First-principles data

Q: What does r²SCAN give for orthorhombic SnHfPb2O6 in Pmm2 (biaxially strained by +2% in the (010) plane, cell otherwise fixed)?
A: The total energy per atom referenced to zero strain is 10.49 meV/atom and the average of the two in-plane principal stresses (tension taken as positive) is 6.113 GPa.

Q: What does MACE-MPA-0 (machine-learned potential) give for hcp zirconium (biaxially strained by +3% in the (10-10) plane, cell otherwise fixed)?
A: The total energy per atom referenced to zero strain is 26.94 meV/atom and the average of the two in-plane principal stresses (tension taken as positive) is 5.776 GPa.

Task: estimate the MACE-MPA-0 (machine-learned potential) result for orthorhombic InSb (indium(III) antimonide) in Pmmn ((100)-plane biaxial strain: +0.5%).
Answer: total energy per atom referenced to zero strain 0.195 meV/atom and average of the two in-plane principal stresses (tension taken as positive) 0.219 GPa

Q: What does GFN1-xTB (tight binding) give for orthorhombic ordered Ge0.5Si2.5C in Pmm2 ((001)-plane biaxial strain: +0.5%)?
A: The total energy per atom referenced to zero strain is 0.516 meV/atom and the average of the two in-plane principal stresses (tension taken as positive) is 1.048 GPa.

Task: estimate the GGA-PBEsol result for orthorhombic Zr2MgO5 in Cmcm (biaxially strained by +1.5% in the (001) plane, cell otherwise fixed).
Answer: total energy per atom referenced to zero strain 6.686 meV/atom and average of the two in-plane principal stresses (tension taken as positive) 5.540 GPa

Task: estimate the GGA-PBE result for Cd2SeTe in P3m1 (+3% biaxial strain in the (0001) plane) (remark: doubtful).
Answer: total energy per atom referenced to zero strain 11.42 meV/atom

Q: What does PET-MAD-S 1.6 (machine-learned potential) give for tetragonal Al5Ni3 in P4/mmm ((001)-plane biaxial strain: +2%)?
A: The total energy per atom referenced to zero strain is 1.497 meV/atom and the average of the two in-plane principal stresses (tension taken as positive) is 0.724 GPa.

Q: What does r²SCAN give for tetragonal SnTiBa2O6 in P4/mmm (uniaxial strain ε = +2% along [001])?
A: The total energy per atom referenced to zero strain is 3.649 meV/atom and the σ_uniaxial (tensile > 0) is 4.487 GPa.

Q: What does MEAM (force field) give for orthorhombic Ni6Pd in Immm ((010)-plane biaxial strain: -0.8%)?
A: The total energy per atom referenced to zero strain is 1.004 meV/atom and the average of the two in-plane principal stresses (tension taken as positive) is -1.766 GPa.

Q: What does EAM (force field) give for Ni3Fe in I4/mmm (-0.75% uniaxial strain along [110])?
A: The total energy per atom referenced to zero strain is 0.901 meV/atom and the σ_uniaxial (tensile > 0) is -3.766 GPa.

Q: What does MACE-MPA-0 (machine-learned potential) give for L10 ZnPt ((001)-plane biaxial strain: -1.2%)?
A: The total energy per atom referenced to zero strain is 3.035 meV/atom and the average of the two in-plane principal stresses (tension taken as positive) is -2.846 GPa.

Task: estimate the EAM (force field) result for tetragonal Ni2PtCo9 in P4/mmm ((001)-plane biaxial strain: +1.5%).
Answer: total energy per atom referenced to zero strain 2.087 meV/atom and average of the two in-plane principal stresses (tension taken as positive) 1.845 GPa

Task: estimate the PET-OMAD-S (machine-learned potential) result for CuCo2AlO4 in C2/m (-0.75% biaxial strain in the (001) plane).
Answer: total energy per atom referenced to zero strain 1.205 meV/atom and average of the two in-plane principal stresses (tension taken as positive) -2.688 GPa

Q: What does MACE-MPA-0+D3(BJ) (machine-learned potential) give for monoclinic ordered Sn0.5Si0.5O2 in Cc (uniaxial strain ε = +2.4% along [010])?
A: The total energy per atom referenced to zero strain is 1.031 meV/atom and the σ_uniaxial (tensile > 0) is 0.807 GPa.

Task: estimate the GGA-PBEsol result for zincblende cuprous bromide (uniaxial strain ε = -0.8% along [110]).
Answer: total energy per atom referenced to zero strain 0.177 meV/atom and σ_uniaxial (tensile > 0) -0.295 GPa

Q: What does PBE+rVV10L give for hexagonal boron nitride ((0001)-plane biaxial strain: -4.5%)?
A: The total energy per atom referenced to zero strain is 138.5 meV/atom and the average of the two in-plane principal stresses (tension taken as positive) is -58.50 GPa.

Q: What does PBE+D4 give for 3C-carborundum ((110)-plane biaxial strain: -1.5%)?
A: The total energy per atom referenced to zero strain is 8.327 meV/atom and the average of the two in-plane principal stresses (tension taken as positive) is -8.892 GPa.

Q: What does GGA-PBEsol give for rhombohedral AlGa2InO6 in R3 (uniaxial strain ε = -1% along [11-20])?
A: The total energy per atom referenced to zero strain is 0.921 meV/atom and the σ_uniaxial (tensile > 0) is -2.691 GPa.

Q: What does r²SCAN give for rhombohedral ordered Mg0.2Zn0.8S in R3m ((0001)-plane biaxial strain: +1.5%)?
A: The total energy per atom referenced to zero strain is 4.075 meV/atom and the average of the two in-plane principal stresses (tension taken as positive) is 2.114 GPa.

Q: What does GFN1-xTB (tight binding) give for trigonal Mo2W2S3Se5 in P3m1 ((0001)-plane biaxial strain: -1.6%)?
A: The total energy per atom referenced to zero strain is 5.740 meV/atom and the average of the two in-plane principal stresses (tension taken as positive) is -3.211 GPa.

Task: estimate the GFN1-xTB (tight binding) result for rhombohedral NiCoSi4 in R-3m (uniaxial strain ε = +1% along [1-100]).
Answer: total energy per atom referenced to zero strain -0.139 meV/atom and σ_uniaxial (tensile > 0) 0.314 GPa

Q: What does MACE-MPA-0 (machine-learned potential) give for orthorhombic TaZrC2 in Pmm2 ((010)-plane biaxial strain: -1%)?
A: The total energy per atom referenced to zero strain is 3.588 meV/atom and the average of the two in-plane principal stresses (tension taken as positive) is -4.639 GPa.

Task: estimate the PBE+D3 result for hexagonal Ba2CsPI2 in P-6m2 (sheared by +3.38% between the [0001] and [11-20] axes).
Answer: total energy per atom referenced to zero strain 1.785 meV/atom and shear stress 0.376 GPa

Task: estimate the PBE+D3(BJ) result for kesterite Cu2ZnSnSe4 in I-4 (-1.2% biaxial strain in the (001) plane).
Answer: total energy per atom referenced to zero strain 1.347 meV/atom and average of the two in-plane principal stresses (tension taken as positive) -0.805 GPa